Computed values

| formula | space group | functional | calculated bandgap [eV] |
|---|---|---|---|
| AlO$_3$Rh | #194 | HSE | 3.85 |